Compound; System; Method; Remark; Distortion energy of the sheet [eV]
one Sn adatom on free-standing monolayer 1H-MoS₂ with a 21.8° pentagon-heptagon tilt boundary containing S-S bonds; activated state for permeation through the membrane; r²SCAN+rVV10; the top is a crossing of two electronic states; 2.93
one V adatom on free-standing graphene with an alternating N,O rim-substituted divacancy (4 substituted sites); activated state for permeation through the membrane; r²SCAN+rVV10; -; 0.64